Simulation summary

| Compound | Space group | Case | Functional | Remark | Result |
|---|---|---|---|---|---|
| Hf4MoPd | P4/mmm | (110) surface, 9.4 Å film | DFT-PBEsol | - | vacuum work function 4.3 eV |
| Al2SnTe | I-42d | - | DFT-PBEsol | - | θ_D from elastic constants 252.0 K |
| Cs2NpBr6 | Fm-3m | Cl incorporated on the Br sublattice (Cl_Br), on 1 of 24 sublattice sites | DFT-PBEsol | not the ground state | mean nearest-neighbor distance d_NN of the dopant site 2.571 Å |
| Sc6As2Te3Se | P-1 | Cl substituting for Te (site 1 of 2), 1 in 9 | BEEF-vdW | doubtful: it includes the strain energy of another functional's geometry | substitutional energy -0.3 eV |